Benchmark for Ca5As3 (P63/mcm)

Lattice constant c
- expt.: 6.75 Å (Mn5Si3 type, X-ray diffraction)
- calculated, r²SCAN: 6.789 Å

Lattice constant a
- expt.: 8.43 Å (Mn5Si3 type, X-ray diffraction)
- calculated, r²SCAN: 8.507 Å

Density
- expt.: 3.42 g/cm³ (Mn5Si3 type, X-ray density)
- calculated, r²SCAN: 3.34 g/cm³
- calculated, r2SCAN+rVV10: 3.39 g/cm³